Simulation summary

α-cristobalite SiO2(101) with 4.9 single silanols per nm², band of the O-H stretch of weakly hydrogen-bonded OH bonded to Si (the higher in wavenumber of 2 such; 2 modes per cell) at the reacting site before the step O-H* + Hf(OEt)4 → O-Hf(OEt)3* + EtOH, 1.6 nm² cell; rev-vdW-DF2 (remark: such values missed their lab check in r2SCAN+rVV10); intensity-weighted ⟨ν̃_harm⟩: 3622 cm^-1
a-InGaZnO₄ surface at a coverage of 6.9 OH/nm², band of the Hf-O stretch of OH bonded to Hf and In (one mode per cell) at the reacting site before the step O-HfCl3* + H2O → O-HfCl2(OH)* + HCl (earlier: HfCl4 binds at O-H and loses Cl as HCl), 1.2 nm² supercell; r²SCAN+rVV10 (remark: such values missed their lab check in r2SCAN+rVV10; one small patch, and a learned potential made the glass; other bonds also changed, which the equation doesn't show); harmonic vibrational frequency: 600 cm^-1; ν̃_harm with H replaced by ²H: 586 cm^-1
pristine Ru(0001) slab, band of the bend of CH bonded to two C, Pt and Ru (mixed with the C-C stretch of CH bonded to two C, Pt and Ru; the 2nd highest in wavenumber of 8 such; 2 modes per cell) at the reacting site after the step Pt(MeCp)Me3 → C9H15Pt* + H* (Pt(MeCp)Me3 dissociates at a C-H bond of the ring's methyl), 1.0 nm² supercell; r²SCAN+rVV10 (remark: such values missed their lab check in r2SCAN+rVV10; the product may have lower forms); intensity-weighted ⟨ν̃_harm⟩: 1316 cm^-1; ν̃_harm with H replaced by ²H: 1231 cm^-1
β-Si₃N₄(0001) with 6.0 NH₂/nm² and 6.0 NH/nm², band of the antisymmetric N-H stretch of NH2 bonded to Hf and N (one mode per cell) at the reacting site after the step N-HfCl3* + N2H4 → N-HfCl2(NHNH2)* + HCl (earlier: HfCl4 binds at N-H and loses Cl as HCl), 1.5 nm² supercell; r²SCAN+rVV10 (remark: such values missed their lab check in r2SCAN+rVV10; the product may have lower forms); harmonic vibrational frequency: 3506 cm^-1; anharmonic vibrational frequency in the Morse approximation: 3336 cm^-1; ν̃_harm with H replaced by ²H: 2592 cm^-1
non-crystalline HfO₂ with fluorine at an areal density of 6.7 atoms/nm², band of the symmetric Hf-F stretch of F bonded to two Hf (one mode per cell), 1.2 nm² supercell; r²SCAN+rVV10 (remark: such values missed their lab check in r2SCAN+rVV10; one small patch, and a learned potential made the glass); harmonic vibrational frequency: 503 cm^-1
pristine Ir(111) slab, band of the in-plane vibration of H bonded to three Ir (the higher in wavenumber of 2 such; one mode per cell) at the reacting site before the step F* + H* → HF (earlier: HF dissociates at a bond to H), 1.0 nm² supercell; r²SCAN+rVV10 (remark: such values missed their lab check in r2SCAN+rVV10); harmonic vibrational frequency: 710 cm^-1; ν̃_harm with H replaced by ²H: 502 cm^-1
hexagonal gallium nitride, Fe-Be pair (Fe_Ga–Beᵢ), charge +2, Cs symmetry, local vibrational mode: the 3rd highest of 5, in a phonon gap; r2SCAN meta-GGA (remark: its lab check passed, but had no case like this); harmonic frequency: 483 cm^-1
zircon (ZrSiO₄), Y-H pair (Y_Zr–Hᵢ), charge 0, C1 symmetry, local vibrational mode: the 3rd highest of 4, in a phonon gap; RPBE at r²SCAN's lattice (remark: its lab check passed, but had no case like this; the structure may be metastable in r2SCAN); harmonic frequency: 794 cm^-1